First-principles data

Calculations on O interstitial near the amorphous HfO2/amorphous InGaZn4O7 interface (z = 1.0 Å into a-InGaZn4O7 (z = 0 at interface 2), nearest bonded atoms 2 O at q = +2, 2 Hf and 1 Zn at q = -2) with HSE06 hybrid DFT (remark: one site in one model; the defect moves or rebonds away from this site) yield a net spin moment, q = 0 of 0.00 μ_B, a length of the shortest bond formed by the O atom, with Zn, charge state 0 of 1.967 Å and an IAO-based partial atomic charge on O at total charge 0 of -1.08 e. With HSE06 hybrid DFT, we obtain for V_O with 2 added H near the a-SiO2/a-InGaZnO4 interface (6.3 Å from interface 2 on the amorphous InGaZnO4 side) (remark: one site in one model; its depth differs with its charge) a net spin moment, q = +2 of 0.00 μ_B. Calculations on O-site N near the a-HfO2/a-InGa3Zn2O8 interface (a-InGa3Zn2O8 side, 0.6 Å from interface 1, local coordination 1 Ga + 1 Hf + 1 Zn) with HSE06 hybrid DFT (remark: one site in one model) yield a net spin moment, q = +1 of 0.00 μ_B, a length of the shortest bond formed by the N atom, with O, charge state +1 of 1.444 Å and an IAO-based partial atomic charge on N at total charge +1 of -0.77 e. Calculations on a Ga dangling bond (backed by two As and one O) with Ge in place of the Ga near the interface of Al2O3 on cation-terminated In0.5Ga0.5As(001) (depth 0.4 Å in In0.5Ga0.5As from interface 1, upper cation-terminated In0.5Ga0.5As(001)/Al2O3 interface) with HSE06 hybrid DFT (remark: one site in one model) yield a net spin moment, q = 0 of 0.00 μ_B, a length of the shortest bond formed by the Ge atom, with O, charge state 0 of 1.912 Å and an IAO-based partial atomic charge on Ge at total charge 0 of 0.48 e. With HSE06 hybrid DFT, we obtain for Si_3≡Si• + Cl near the HfSiO4/Si(001) interface (0.7 Å inside the Si from interface 1, where its top (001) surface meets HfSiO4) (remark: one site in one model) a net spin moment, q = 0 of 0.00 μ_B, a length of the shortest bond formed by the Cl atom, with Si, charge state 0 of 2.062 Å and an IAO-based partial atomic charge on Cl at total charge 0 of -0.24 e. With HSE06 hybrid DFT, we obtain for an O vacancy with added H and OH near the interface of Si4O5N2 on Si(001) (0.3 Å into the amorphous Si4O5N2 from interface 1) (remark: one site in one model; its depth differs with its charge) a net spin moment, q = 0 of 0.00 μ_B. Calculations on an O vacancy near the interface of amorphous ZrO2 on amorphous Al2O3 (0.0 Å into the amorphous Al2O3 from interface 1, at a site bonded to 2 Al + 1 Zr) with HSE06 hybrid DFT (remark: one site in one model) yield a net spin moment, q = 0 of 0.00 μ_B and a shortest Al-Al distance across the vacancy in charge state 0 of 2.75 Å. Calculations on a Si vacancy with added 2 H near the interface of nitrided SiO2 on 4H-SiC(11-20) (depth 2.2 Å in 4H-SiC, interface 1) with HSE06 hybrid DFT (remark: one site in one model; a broken-symmetry spin state) yield a net spin moment, q = 0 of 0.00 μ_B and a largest Hirshfeld atomic magnetic moment, on C, in charge state 0 of 0.57 μ_B. Calculations on In substituting for P near the interface between Al2O3 and In-terminated InP(001) (1.1 Å into the InP from interface 2, the lower cation-terminated (001) face of InP against Al2O3, at a site bonded to 4 In) with HSE06 hybrid DFT (remark: one site in one model) yield a net spin moment, q = 0 of 0.00 μ_B, a length of the shortest bond formed by the In atom, with O, charge state 0 of 2.253 Å and an IAO-based partial atomic charge on In at total charge 0 of 0.08 e. Calculations on an Se atom taking the place of an N dangling-bond atom backed by two Al and one Ga, near the interface of Si3N4 deposited on polar-face Al0.25Ga0.75N (1.0 Å deep in Al0.25Ga0.75N, interface 2, N-face (000-1) Al0.25Ga0.75N/Si3N4) with HSE06 hybrid DFT (remark: one site in one model) yield a net spin moment, q = 0 of 0.00 μ_B, a length of the shortest bond formed by the Se atom, with Ga, charge state 0 of 2.344 Å and an IAO-based partial atomic charge on Se at total charge 0 of -0.18 e. With HSE06 hybrid DFT, we obtain for a vacant oxygen site near the boundary between amorphous SiO2 and the (-201) face of β-phase Ga2O3 (1.7 Å into β-Ga2O3 from interface 2, site bonded to 3 Ga) (remark: one site in one model) a net spin moment, q = +1 of 1 μ_B, a shortest Ga-Ga distance across the vacancy in charge state +1 of 3.44 Å and a largest Hirshfeld atomic magnetic moment, on Ga, in charge state +1 of 0.67 μ_B. With rev-vdW-DF2 on r2SCAN+rVV10 geometries, we obtain for one Br atom on free-standing graphene with a divacancy whose 4 rim atoms are replaced by N (at the transition state for passing through) (remark: the spin state depends on the k-mesh) a net spin moment of 0.89 μ_B. With HSE06 hybrid DFT, we obtain for a Si dangling bond (backed by three O) with added SH near the interface of SiO2 on Si(110) (4.3 Å from interface 2 on the amorphous SiO2 side) (remark: one site in one model) a net spin moment, q = 0 of 0.00 μ_B. Calculations on a single oxygen vacancy near the interface between (100)-oriented orthorhombic HfO2 and the amorphous SiO2 beneath it (site 4.5 Å deep in the orthorhombic HfO2 layer from interface 1, bound to 3 Hf atoms) with HSE06 hybrid DFT (remark: one site in one model) yield a net spin moment, q = -2 of 0.00 μ_B and a shortest Hf-Hf distance across the vacancy in charge state -2 of 3.06 Å. With HSE06 hybrid DFT, we obtain for a near-interface V_O–N defect in the o-Hf0.5Zr0.5O2(100)/a-SiO2 stack (in orthorhombic Hf0.5Zr0.5O2, 0.7 Å from interface 1) (remark: one site in one model; the defect moves or rebonds away from this site; its depth differs with its charge) a net spin moment, q = +5 of 0.00 μ_B, a length of the shortest bond formed by the N atom, with O, charge state +5 of 1.173 Å and an IAO-based partial atomic charge on N at total charge +5 of 0.35 e. Calculations on an N dangling bond backed by three Ga, with the N replaced by S, near the Al2O3/GaN(0001) interface (1.2 Å deep in GaN, interface 2, N-face (000-1) GaN/Al2O3) with HSE06 hybrid DFT (remark: one site in one model) yield a net spin moment, q = 0 of 0.00 μ_B, a length of the shortest bond formed by the S atom, with Ga, charge state 0 of 2.264 Å and an IAO-based partial atomic charge on S at total charge 0 of -0.20 e. Calculations on an As vacancy near the pseudomorphic In0.5Al0.5As/In0.5Ga0.5As(001) interface (3.7 Å deep in In0.5Ga0.5As from interface 1, site coordinated by 2 Ga and 2 In) with HSE06 hybrid DFT (remark: one site in one model) yield a net spin moment, q = +2 of 1 μ_B, a shortest In-In distance across the vacancy in charge state +2 of 3.88 Å and a largest Hirshfeld atomic magnetic moment, on In, in charge state +2 of 0.24 μ_B. Calculations on a V_O + NH complex near the a-HfO2/a-In2O3 interface (0.0 Å from interface 1 on the amorphous HfO2 side) with HSE06 hybrid DFT (remark: one site in one model; the passivant doesn't stay bonded at the defect; the defect moves or rebonds away from this site; its depth differs with its charge) yield a net spin moment, q = +6 of 0.00 μ_B. Calculations on an N vacancy near the interface of Si3N4 deposited on the polar faces of GaN (amorphous Si3N4 on GaN(000-1) (N face), interface no. 2, 2.2 Å from the interface into the Si3N4, site with 3 Si nearest neighbours) with HSE06 hybrid DFT (remark: one site in one model) yield a net spin moment, q = +1 of 0.00 μ_B and a shortest Si-Si distance across the vacancy in charge state +1 of 2.63 Å. Calculations on an O vacancy with 2 N in place of 2 O beside it near the interface of amorphous HfO2 on monolayer MoS2 (1.1 Å from interface 1 on the amorphous HfO2 side) with HSE06+D3(BJ) (remark: one site in one model; involves a charge at which two N have bonded as N2 or its anion; the defect moves or rebonds away from this site) yield a net spin moment, q = +5 of 1 μ_B and a largest Hirshfeld atomic magnetic moment, on N, in charge state +5 of 0.49 μ_B. Calculations on H interstitial near the amorphous Al2O3/amorphous SiO2 interface (2.6 Å from interface 1 in a-Al2O3, bonded to 1 O for q = +1 and to 2 Al for q = -1) with HSE06 hybrid DFT (remark: one site in one model) yield a net spin moment, q = +1 of 0.00 μ_B, a length of the shortest bond formed by the H atom, with O, charge state +1 of 0.983 Å and an IAO-based partial atomic charge on H at total charge +1 of 0.38 e. Calculations on an N vacancy with added OH near the interface of Si3N4 on Si(001) (0.1 Å into the Si from interface 1) with HSE06 hybrid DFT (remark: one site in one model; the passivant doesn't stay bonded at the defect) yield a net spin moment, q = -2 of 0.00 μ_B. With HSE06-D3(BJ) on r2SCAN+rVV10 geometries, we obtain for one Se atom on free-standing graphene with a single C vacancy whose 3 rim atoms are replaced by N (at the top of the permeation barrier) (remark: bonds of the sheet break open) a net spin moment of 1 μ_B. With rev-vdW-DF2 on r2SCAN+rVV10 geometries, we obtain for a lone Br atom on free-standing monolayer h-BN with a four-atom defect hole consisting of one B site and its three neighbouring sites (position: landing site) a net spin moment of 1 μ_B. Calculations on a Ge vacancy near the GeO2/Ge(001) interface (site with 4 bonded Ge neighbours, 8.4 Å into Ge from interface 2) with HSE06 hybrid DFT (remark: one site in one model) yield a net spin moment, q = 0 of 0.00 μ_B and a shortest Ge-Ge distance across the vacancy in charge state 0 of 3.16 Å. With HSE06 hybrid DFT, we obtain for N on Si's site with added H near the interface of HfO2 on Si(001) (8.2 Å into the Si from interface 2, the lower (001) face of Si against HfO2) (remark: one site in one model) a net spin moment, q = +2 of 0.00 μ_B. With HSE06 hybrid DFT, we obtain for interstitially incorporated O close to where the Al2O3 film meets the 4H-SiC(0001) substrate (0.4 Å into the amorphous Al2O3 from interface 2, the C face, (000-1), of 4H-SiC against Al2O3, bonded to 1 C + 2 Si at charge +2, bonded to 1 Al + 1 C at charge -2) (remark: one site in one model; involves a charge that breaks a bond of the interface's own) a net spin moment, q = -2 of 0.00 μ_B, a length of the shortest bond formed by the O atom, with C, charge state -2 of 1.452 Å and an IAO-based partial atomic charge on O at total charge -2 of -0.67 e. Calculations on the (V_O + H) complex near the interface of a Hf0.5Zr0.5O2/SiO2 stack on a Si(001) substrate (0.1 Å into amorphous Hf0.5Zr0.5O2 from interface 2 = first SiO2/Hf0.5Zr0.5O2 boundary) with HSE06 hybrid DFT (remark: one site in one model; the passivant doesn't stay bonded at the defect; its depth differs with its charge) yield a net spin moment, q = +3 of 0.00 μ_B, a length of the shortest bond formed by the H atom, with O, charge state +3 of 0.965 Å and an IAO-based partial atomic charge on H at total charge +3 of 0.43 e. Calculations on an ordinary As-As bond with an additional fluorine atom close to the interface between an Al2O3 overlayer and As-terminated GaAs(001) (1.0 Å deep in GaAs, interface 1, top As-terminated GaAs(001)/Al2O3 interface) with HSE06 hybrid DFT (remark: one site in one model) yield a net spin moment, q = +1 of 0.00 μ_B, a length of the shortest bond formed by the F atom, with Al, charge state +1 of 1.875 Å and an IAO-based partial atomic charge on F at total charge +1 of -0.47 e. Calculations on a V_O defect in the vicinity of the interface between a-Al2O3 and the (11-20) surface of ZnO (at a depth of 4.2 Å in amorphous Al2O3 from interface 1, 3-fold coordinated by Al) with HSE06 hybrid DFT (remark: one site in one model) yield a net spin moment, q = 0 of 0.00 μ_B and a shortest Al-Al distance across the vacancy in charge state 0 of 2.65 Å. With HSE06-D3(BJ) on r2SCAN+rVV10 geometries, we obtain for one H2 molecule on free-standing graphene with a four-atom hole (one C and its three neighbours) (at the top of the permeation barrier) (remark: the spin state depends on the k-mesh) a net spin moment of 1 μ_B. Calculations on interstitial H near the interface of amorphous Al2O3 on monolayer MoS2 (0.3 Å into the monolayer MoS2 from interface 2, bonded to 1 O at charge +1, bonded to 1 S at charge -1) with HSE06+D3(BJ) (remark: one site in one model) yield a net spin moment, q = 0 of 1 μ_B, a length of the shortest bond formed by the H atom, with S, charge state 0 of 1.378 Å, an IAO-based partial atomic charge on H at total charge 0 of 0.13 e and a largest Hirshfeld atomic magnetic moment, on Mo, in charge state 0 of 0.69 μ_B.